First-principles data

With ωB97M-V//r2SCAN+rVV10, we obtain for SiMe3(NEt2) adsorbed on amorphous SiO2 with 4.1 OH per nm² (coverage 0.69 per nm², intact) (remark: the same calculation in r2SCAN+rVV10 missed its lab check; one small patch, and a learned potential made the glass; the surface is metastable, as it has a lower form; at best metastable, as a reacted form is lower in r2SCAN+rVV10) an adsorption energy (negative if bound) of -1.02 eV. With HSE06-D3//r2SCAN+rVV10, we obtain for SnCl4 on OH/H-terminated Si(100)-(2×1), one of each per dimer, with the OH groups all on one side of the dimer row (undissociated, 0.85 molecules/nm²) (remark: not checked against measurements; at best metastable, as a reacted form is lower in r2SCAN+rVV10) an adsorption energy (negative if bound) of -0.88 eV. Calculations on H2O adsorbed on bare α-Al2O3(0001) (coverage 0.73 per nm², intact) with ωB97M-V//r2SCAN+rVV10 yield an adsorption energy (negative if bound) of -1.37 eV. Calculations on HfF4 on hydroxylated monoclinic HfO2(-111) with 2.3 terminal and 2.3 bridging OH per nm² (undissociated, 0.76 molecules/nm²) with r2SCAN+rVV10 (remark: not checked against measurements) yield an adsorption energy (negative if bound) of -3.60 eV.